First-principles data

AgHg₂BS₄ (No. 82) / DFT (r2SCAN) / formation energy: -0.26 eV atom⁻¹
Na₂ZnSiO₄ (No. 7) / DD-r2SCANH with spin-orbit coupling / calculated band gap: 7.36 eV
La2Sc2O (P4/mmm) / DFT (r2SCAN) / bulk modulus B: 61 GPa
TiGaGe (Cmcm) / r2SCAN+rVV10, for the best-conducting or the mean polarisation (remark: above a zero of ε1 at 1.30 eV that is too damped to count) / energy of the first plasmon for the polarisation of highest conductivity or averaged over polarisations: 17.23 eV
Mg₂Cd₃Se₅ (No. 119) / DFT (r2SCAN) / bulk modulus B: 51 GPa
CuHg₂AlS₄ (No. 82), temperature: 300 / Boltzmann equation in the hybrid HSE06 / direction-averaged lattice thermal conductivity κ_lat at room temperature from the HSE06 phonon BTE: 1.31 W/mK / lattice contribution to the thermal conductivity at room temperature, minimized over direction (Boltzmann equation, HSE06 hybrid functional): 1.29 W/mK / anisotropy factor κ_lat(max)/κ_lat(min) at room temperature from the BTE with the HSE06 hybrid functional: 1.02 / average phonon linewidth-to-frequency ratio at room temperature from the Boltzmann transport equation with HSE06: 4.54 % / off-diagonal fraction κ_OD/κ_L at room temperature from phonon Boltzmann transport at the HSE06 level: 8.83 %
CeTh₃O₈ (No. 166), temperature: 300, grain: 20 / DFT-PBEsol / κ_L in the highest-conductivity direction (BTE, PBEsol, 300 K): 11.83 W/mK / average κ_L at room temperature without isotope scattering (PBEsol, phonon BTE): 11.30 W/mK / τ_4ph⁻¹/τ_tot⁻¹ of heat-carrying modes (300 K, BTE, PBEsol): 3.3 % / Λ_50 (PBEsol phonon BTE, 300 K): 33.0 nm / PBEsol lattice thermal conductivity κ_a at room temperature from the Peierls–Boltzmann equation: 11.83 W/mK / lattice thermal conductivity along the b axis at room temperature from the Boltzmann transport equation with PBEsol: 11.83 W/mK
ScHfGaGe₃ (No. 38) / DFT (r2SCAN) / crystal density: 7.89 g/cm³ / E_compound − E_competing phases: 25 meV per atom / crystal binding energy relative to isolated atoms: 4.68 eV atom⁻¹ / density of states at the Fermi energy: 0.37 per eV per atom
Ni5SnSe2 (I4/mmm) / DFT (r2SCAN) / G-modulus: 29 GPa / elastic modulus: 71 GPa
telluronevskite (Bi₃TeSe₂) (No. 164) / r2SCAN+rVV10 / bulk modulus B: 34 GPa
LuAuO₂ (No. 166) / hybrid DFT (HSE06) / calculated minimum direct band gap: 3.54 eV / crystal density: 10.62 g/cm³
CrB-type HfAl(1 1 1) surface (No. 63) / DFT (r2SCAN) / surface energy: 1.85 J/m^2
Sr₂BN₂Br (No. 166) / hybrid DFT (HSE06) / frequency of the highest optical mode at Γ calculated with the HSE06 hybrid functional, neglecting LO–TO splitting: 1770 cm⁻¹ / HSE06-calculated scattering efficiency S of the strongest Raman band above 50 cm⁻¹: 88.0 10⁻⁹ per cm and steradian / total Raman dS/dΩ (HSE06, non-LO modes with ω > 50 cm⁻¹): 223.5 10⁻⁹ per cm and steradian / integrated intensity of the strongest Raman mode normalized to the total spectral area, calculated with HSE06: 39 %
Cs2In7Sb (P-4m2), (112) surface / DFT (r2SCAN) / surface energy: 0.36 J/m^2
Lu6Te2S (P21/c), (100) surface / DFT (r2SCAN) / work function φ: 3.15 eV
RbCuTe3 (P-1) / hybrid DFT (HSE06) / net magnetic moment μ: 0.00 Bohr magnetons per atom
Ba2YInSe5 (Cmc21) / r2SCAN's bands fitted to HSE06's (with spin-orbit coupling) / SOC-included HSE06 gap of the input bands: 1.96 eV
Nb₃AuZn (No. 198) / DFT (r2SCAN) / formation energy: -0.13 eV atom⁻¹
9R perovskite BaSiO₃ / hybrid DFT (HSE06) / calculated minimum direct band gap: 5.59 eV
MnTa₂S₄ (No. 164) / r2SCAN+rVV10, with independent particles / imaginary part of the film's refractive index at 365 nm: 1.61 / thin-film refractive index (n) at λ = 365 nm: 3.34
La3AgGeS7 (P63) / hybrid DFT (HSE06) / calculated minimum direct band gap: 3.01 eV / calculated energy gap including spin-orbit interaction: 2.79 eV [observed: band gap 2.5 eV (hexagonal)]
Pb₇TiO₁₆ (No. 71) / hybrid DFT (HSE06) / calculated energy gap including spin-orbit interaction: 1.03 eV / crystal density: 9.08 g/cm³ / E_compound − E_competing phases: 34 meV per atom
LiCa₂Nb₃O₁₀ (No. 14) / DFT (r2SCAN) / mean atomic volume: 12.7 Å³/atom
Na2AsTe2 (P212121), (012) surface / r2SCAN+rVV10 / surface energy: 0.33 J/m^2
Li₂IrIn₈(1 0 1) surface (No. 123) / DFT (r2SCAN) / surface energy: 0.62 J/m^2
Pb₃(BO₃)₂ (No. 2) / r2SCAN with independent particles and HSE06's gap, where absorption reaches 1 per μm (remark: by direct transitions alone, 0.14 eV above the indirect gap) / photon energy at which the absorption coefficient reaches 1 μm⁻¹: 3.40 eV
scheelite-type PbWO₄ (No. 88) / r2SCANh / static dielectric constant: 24.7 [observed: static permittivity 21.4 (ceramic, microwave frequency)]
Aurivillius-phase BaBi₂Ta₂O₉ (No. 139) / the Bethe-Salpeter equation (on r2SCAN's bands) / BSE-calculated electron–hole binding energy of the lowest-lying spin-singlet exciton: 0.241 eV / ΔE_ST: 4.7 meV / energy of the first non-dark singlet exciton relative to the lowest singlet: 0.000 meV
Cu₂SiSe₃ (No. 9), bands: hse06, direction: fastest, kelvin: 300, field: 20, length: 50, mass: 0.25 / ensemble Monte Carlo (on r2SCAN's valleys corrected by HSE06, with an input set by hand) (remark: with an input chosen by hand) / μ_e along the field (Monte Carlo): 620 cm²/(V s)
LuNbC2 (R-3m) / the Boltzmann equation for a metal (r2SCAN, scaled by Ziman's formula, with PBEsol's spin-orbit correction) / phonon-limited electrical resistivity at 77 K from the Ziman formula: 4.13 μΩ cm
Hf₂Al₃ (No. 43) / a learned potential, harmonic, on a structure that the potential relaxed and DFT didn't / lowest Γ-point optical phonon frequency from a machine-learned potential (negative if imaginary): 67 cm⁻¹ / maximum phonon frequency at Γ from a machine-learned interatomic potential (no NAC): 394 cm⁻¹ / minimum phonon frequency over cell-doubling q-points with a machine-learned interatomic potential (negative values denote imaginary frequencies): 49 cm⁻¹ / wavenumber of the largest imaginary mode from a machine-learned force field (written as negative, 0 if absent): 0 cm⁻¹ / MLIP maximum phonon frequency: 394 cm⁻¹ / MLIP-predicted mean phonon wavenumber: 212 cm⁻¹
RbAgHfTe₃ (No. 11) / DFT (r2SCAN) / G-modulus: 10 GPa / elastic modulus: 26 GPa